r2SCAN+SOC gives substitutional zinc on the tin site (ZnSn) in Sn3Y5 (P6_3/mcm) (substitution level 1/12) a DOS within ~0.4 eV of EF of 0.622 states/eV per atom.
r2SCAN-L gives Pd4Si (Fdd2) a DOS within ~0.4 eV of EF of 0.454 states/eV per atom.
DFT (r2SCAN) gives neutral antisite nickel on the boron sublattice (NiB) in Ni2B (Fm-3m) (supercell size: 24 atoms) a DOS within ~0.4 eV of EF of 0.547 states/eV per atom.
DFT-PBEsol predicts that a neutral interstitial boron atom (B_i) in GaPd14Cr (P4/mmm) (supercell size: 32 atoms) has a DOS within ~0.4 eV of EF of 1.099 states/eV per atom, a degree of spin polarisation around EF of 16.84 % and a largest local magnetic moment (spin contribution) of 2.709 μB.
DFT (r2SCAN) predicts that substitutional lithium on the copper site (LiCu) (site 1 of 4) in zeta-Sn3Cu10 (P6_3/m) (substitution level 1/20) has a DOS within ~0.4 eV of EF of 0.210 states/eV per atom.
AM05 predicts that substitutional bismuth on the silicon site (BiSi) (site 1 of 3) in Zr2HfCo6Si6 (I4/mmm) (dopant: Bi, 4.17%) has a DOS within ~0.4 eV of EF of 0.621 states/eV per atom.
hybrid DFT (HSE06) gives substitutional lithium on the silver site (LiAg) in ZnAgYLa (F-43m) (substitution level 1/8) a DOS within ~0.4 eV of EF of 0.752 states/eV per atom.
hybrid DFT (HSE06) gives a neutral W interstitial in NbWS2Se2 (P3m1) (48-atom cell) a DOS within ~0.4 eV of EF of 0.346 states/eV per atom.
DFT (r2SCAN) gives a neutral titanium vacancy (VTi) (site 1 of 2) in WTi3Si8 (C222) (supercell size: 24 atoms) a DOS within ~0.4 eV of EF of 0.300 states/eV per atom.
v2-sregTM gives substitutional cadmium on the tin site (CdSn) in D019 SnTi3 (P6_3/mmc) (substitution level 1/6) a DOS within ~0.4 eV of EF of 1.163 states/eV per atom.
HISS predicts that FeSc4Te (C2/c) has a DOS within ~0.4 eV of EF of 0.462 states/eV per atom.
DFT (r2SCAN) gives substitutional mercury on the indium site (HgIn) (site 1 of 2) in In4AgZr5 (P4/mmm) (substitution level 1/16) a DOS within ~0.4 eV of EF of 0.639 states/eV per atom.